Q: What does r2SCAN+rVV10 give for Sr2Bi2S5 in P-3m1?
A: The net magnetic moment μ is 0.00 μB per atom.

Task: estimate the DFT (PBE) result for the B2 OsAl(210) surface.
Answer: surface formation energy 2.61 J/m^2